Computed values

Mo2Au (space group I4/mmm)
functional: OFR2
remark: doubtful: it includes the strain energy of another functional's geometry
E_f: 0.3 eV per atom

NbNi3Te4 (space group P-43m)
functional: r²SCAN
atomic volume: 24 Å³/atom

BeHg6Te7 (space group R3)
functional: HSE06
computed VBM–CBM gap: 0.5 eV

TiMnV4Mo2 (space group Pmmn), -2.4% biaxial strain in the (001) plane
functional: r²SCAN
density of states N(E) averaged over approximately EF ± 0.4 eV: 1.029 states/eV per atom
total energy per atom referenced to zero strain: 13.73 meV per atom
average in-plane normal stress (+ tensile, − compressive): -6.175 GPa

YGe3 (space group Cmcm), at p = 8 GPa
functional: PBEsol
atomic volume: 18 Å³/atom

Al4GaAs5 (space group I-4)
functional: PBEsol
remark: doubtful
average electron effective mass: 0.32 m_e

Ni6ZnIn (space group P-6m2)
functional: r²SCAN
atomic volume: 12 Å³/atom

BaPd2AsSb (space group I4/mmm)
functional: PBEsol
E_f: -0.8 eV per atom

Tl2CuCl2Br2 (space group I4/mmm), biaxially strained by +1% in the (110) plane
functional: PBEsol+DMFT
highest long-lived on-site d-electron moment in the paramagnetic (PM) phase: 0.016 μB
largest instantaneous d-shell moment m_inst: 0.201 μB
quasiparticle mass enhancement: 1.000

hafnium(IV) silicate (HfSiO4) (space group F-43m), uniaxial [110] strain of -2.4%
functional: SCAN+rVV10
total energy per atom referenced to zero strain: 2.969 meV per atom
uniaxial normal stress (compression negative): -1.623 GPa

Ag7Pt2 (space group I4/mmm)
functional: PET-OMat-S (machine-learned potential)
remark: without LO-TO splitting
maximum zone-center phonon frequency (no LO-TO splitting): 169 cm^-1

V2Co (space group P-3m1)
functional: PBEsol
net magnetization: 0.3 μB per atom